Computed values

We ran DFT (r2SCAN) on La$_2$Pt$_4$Ga$_3$P (P$\bar{4}$m2) and found that its calculated band gap including spin-orbit coupling is 0.00 eV.
When K$_2$NpTa$_3$O$_{12}$ (R$\bar{3}$m) is calculated with hybrid DFT (HSE06), the calculated energy gap is 2.5 eV.
When Sc$_4$CS$_2$ (Cmmm) is calculated with DFT (r2SCAN), the unscreened Drude plasma energy is 3.36 eV, the smallest principal Drude plasma energy ħω_p is 2.61 eV, the lowest plasmon energy is 18.29 eV, the solar absorptance of an opaque sample is 57 %, the visible light transmission (VLT) through a 10 nm film is 52 % and the energy width ΔE of the hyperbolic window is 0.00 eV.
When Sr$_2$ZnAl (Amm2) is calculated with DFT (r2SCAN), the C$_{44}$ is 18.3 GPa, the C$_{55}$ is 10.0 GPa and the C$_{66}$ is 17.8 GPa.
We ran DFT (r2SCAN) on tetragonal TmCu2Ge2 (I4/mmm) and found that its occupation n_5d per Tm atom is 2.2, its mean energy of the filled thulium 5d states measured from the Fermi level is -3.14 eV, its occupation n_3d per Cu atom is 9.7, its mean energy of the filled copper 3d states measured from the Fermi level is -3.74 eV, its occupation n_4s per Ge atom is 1.4 and its mean energy of the filled germanium 4s states measured from the Fermi level is -9.60 eV.
When Ba$_2$SrO$_3$ (Immm) is calculated with DFT (r2SCAN), the average QTAIM atomic volume of Ba is 24.4 Å³, the average QTAIM atomic volume of Sr is 17.8 Å³ and the average QTAIM atomic volume of O is 17.6 Å³.
When ScMgCuZn (F-43m) is calculated with DFT (r2SCAN) (remark: metallic, and in good metals electrons carry most of the heat), the Wiedemann–Franz estimate of κ$_e$ at T = 300 K is 50 W/m·K, the ratio of bulk modulus to shear modulus is 1.75, the longitudinal acoustic velocity is 5.37 km s⁻¹, the shear wave velocity is 3.06 km s⁻¹, the mean sound velocity v$_m$ is 3.40 km s⁻¹, the Debye temperature θ$_D$ is 396 K and the κ$_{min}$ is 0.98 W/m·K.
When Na2LaCeTi4O12 (C2) is calculated with r²SCAN+U shifted to the HSE06 gap, the calculated energy difference ΔE (absorption onset minus band gap) is 0.10 eV, the photon energy at which the direct absorption coefficient reaches 10 μm⁻¹ is 4.50 eV, the direct optical absorption coefficient α at λ = 589 nm is 0.00 per μm and the ideal PCE at 0.5 μm absorber thickness (direct transitions only) is 15.3 %.